Calculated properties

PET-MAD-S 1.6 (machine-learned potential) gives La2SeSF2 (space group Imm2) an energy of mixing ΔE_mix (reference states: LaSF and LaSeF, both in space group P-6m2) of 7.044 meV atom⁻¹.